rubidium tribromide (R-3m, no. 166)
functional: r2SCAN+rVV10
volume: 33.3 Å³ per atom

MnO2 (Pnma)
functional: r2SCAN+U
calculated bandgap: 1.09 eV
lab value: MnO2 (phase not stated): band gap 0.25 eV

GdCuSi (P63/mmc, no. 194)
functional: r²SCAN
highest magnetic moment on any atom: 7.10 Bohr magnetons
spontaneous magnetization: 1.46 T
absolute DOS spin polarization at EF: 55 %
energetic preference for ferromagnetism over the lowest-lying alternative ordering: 3 meV per magnetic atom
lab value: GdCuSi (AlB2 type, P6/mmm): saturation moment per atom 2.3 μB

Co3Be2Si (P-3m1, no. 164)
functional: r²SCAN
crystal density: 6.80 g cm⁻³
energy relative to competing phases: -17 meV per atom
cohesive energy per atom: 4.84 eV/atom
density of states at the Fermi energy: 0.24 per eV per atom